DFT results

We ran HSE06@PBE on a two-dimensional crystal of BiSnSbTe4 (in-plane strain: -1%, biaxial) and found that its theoretical energy band gap is 0.89 eV.